DFT results

Compound  Case  Method  Remark  Barrier height from the separately adsorbed reactants [eV]
CH2C(O)CHNCH* + O* -> CH2C(O)CHNC* + OH* on Cu (111)  -  optB88-vdW//rev-vdW-DF2  the same calculation in rev-vdW-DF2 missed its lab check  0.33
MoO(OH)Br2* + H* -> MoOBr2* + H2O* on Mo (110)  -  optB88-vdW//rev-vdW-DF2  the same calculation in rev-vdW-DF2 missed its lab check; only an estimate, as no saddle converged; further bonds break past the saddle; the top lies below the separated reactants or products  1.33
reaction Al(N(CH3)2)3* + Ni(tmeda)Cl2* → Al(N(CH3)2)3Cl* + Ni(tmeda)Cl* on Al/Ni-terminated NiAl(110)  tmeda: tetramethylethylenediamine  optB88-vdW//rev-vdW-DF2  the same calculation in rev-vdW-DF2 missed its lab check; only an estimate, as no saddle converged  0.36
the reaction CCC(CH3)CO* + O* → CCC(CH2)CO* + OH* on Ru(10-15)  -  optB88-vdW//rev-vdW-DF2  the same calculation in rev-vdW-DF2 missed its lab check  1.51
reaction Rh(acac)(CO)2* + H* → Rh(CO)2* + Hacac* on Rh(111) precovered with 10.2 H per nm²  1.57 nm² cell, Hacac: acetylacetone (enol), acac: acetylacetonate  r²SCAN+rVV10//rev-vdW-DF2  the same calculation in rev-vdW-DF2 missed its lab check on clean surfaces' barriers; the barrier may be too low, as DFT didn't follow the whole path; DFT didn't follow the whole path; the slab's lower magnetic state isn't used  1.74
the reaction MoF6* + H* → MoF5* + HF* on Si-terminated hexagonal MoSi2(10-11)  -  rev-vdW-DF2  this method missed its lab check; the surface itself rearranges; only an estimate, as no saddle converged  1.38
CH3* + O* -> CH2* + OH* on Ir (111)  -  rev-vdW-DF2  this method missed its lab check  1.38
elementary step Al(CH3)3Cl* + Ti(CH3)Cl2* → Ti(CH3)2Cl2* + Al(CH3)2Cl* on the Al-terminated (110) surface of γ-TiAl  -  rev-vdW-DF2  this method missed its lab check; the saddle is only one stage's, and another may be higher; DFT didn't follow the whole path  0.22
surface reaction NH3* + F* → NH2* + HF* on the Al-terminated (001) surface of θ-CuAl2  -  r²SCAN+rVV10//rev-vdW-DF2  the same calculation in rev-vdW-DF2 missed its lab check  1.52
step in which adsorbed Rh(CH3)(PF3)2 and adsorbed H react to give adsorbed Rh(PF3)2 and adsorbed CH4 on Al/Rh-terminated RhAl(110)  -  optB88-vdW//rev-vdW-DF2  the same calculation in rev-vdW-DF2 missed its lab check  0.46
TiBr2(a) + H(a) → TiBr(a) + HBr(a) step on the Si termination of TiSi(210) (axis lengths b < c < a)  -  optB88-vdW//rev-vdW-DF2  the same calculation in rev-vdW-DF2 missed its lab check; the saddle is mainly another motion than the bond's breaking  2.57
Co(CH2CHCH2)* + H* → Co* + CH3CHCH2* on Co(0001)  -  optB88-vdW//rev-vdW-DF2  the same calculation in rev-vdW-DF2 missed its lab check  1.11